DFT results

compound  symmetry  theory  remark  result
KGdTeSe  R3m  r2SCAN+rVV10  -  mean electron mass 0.66 m_e
CeRu2B2  Fddd  r²SCAN  -  hydrostatic bulk modulus 169 GPa
Ga2LaPt2Sr  P-3m1  r²SCAN  -  electrons per atom (filled shells, La 5d) 2.1; band centre from the Fermi level (filled shells, La 5d) -2.86 eV; electrons per atom (filled shells, La 4f) 0.2; band centre from the Fermi level (filled shells, La 4f) -2.19 eV; electrons per atom (filled shells, Pt 5d) 9.0; band centre from the Fermi level (filled shells, Pt 5d) -3.41 eV
AsGaMg  C2  r2SCAN shifted to the HSE06 gap  -  refractive index at 589 nm (along b) 2.68; refractive index at 589 nm (at 7° from a) 3.94; refractive index at 589 nm (nearly perpendicular to the ab plane) 5.18
In3LaNi2  P6/mmm  r²SCAN  -  volume 20 Å³/atom
Al3La3MnSi2  P-62m  r²SCAN  metallic, and in good metals electrons carry most of the heat  bulk over shear modulus 1.49; longitudinal sound speed 5.21 km/s; transverse sound speed 3.10 km/s; mean sound speed 3.43 km/s; Debye temperature 362 K; minimum lattice thermal conductivity 0.80 W/(m K)
LaPdZn2  Cmcm  r²SCAN  -  permittivity at 633 nm (ε1) -0.69; permittivity at 633 nm (ε2) 23
CrSb5U3  P63/mcm  r²SCAN  -  states at Fermi level with spin-orbit coupling 0.68 per eV per atom
Ga2MgPd2  C2/c  r²SCAN  -  reflectance (450 nm) 51 %; reflectance (550 nm) 57 %; reflectance (633 nm) 61 %; reflectance (650 nm) 62 %
Ga5MgO8  F-43m  r²SCAN  -  absorption of a small sphere in water (400 to 700 nm) 10 μm²/μm³; absorption of a small sphere in water (700 to 1350 nm) 23 μm²/μm³
Au8Zn3Al2  Cmmm  r²SCAN  -  electrons per atom (filled shells, Au 5d) 9.7; band centre from the Fermi level (filled shells, Au 5d) -4.99 eV; electrons per atom (filled shells, Zn 3d) 10; band centre from the Fermi level (filled shells, Zn 3d) -7.89 eV; electrons per atom (filled shells, Al 3p) 2.6; band centre from the Fermi level (filled shells, Al 3p) -4.15 eV
Ca2GaPt  R3m  r2SCAN+rVV10  -  absorption of a small sphere in water (400 to 700 nm) 44 μm²/μm³; absorption of a small sphere in water (700 to 1350 nm) 8.7 μm²/μm³